| Formula | Symmetry | Method | Calculated band gap [eV] |
|---|---|---|---|
| SrY<sub>3</sub>Zn<sub>2</sub>Si<sub>2</sub>Sb<sub>2</sub> | R-3m | r2SCAN | 0.00 |